## Sc4C2SbP (space group P-6m2), neutral Sb interstitial, 32-atom cell, from the pure elements
DFT-PBEsol results
formation enthalpy: 1.1 eV

## Ga3Mg (space group #221), neutral vacant gallium site (Va_Ga), Ga-rich environment, 32 atoms per supercell
MACE-MPA-0 (machine-learned potential) results
formation enthalpy: 0.4 eV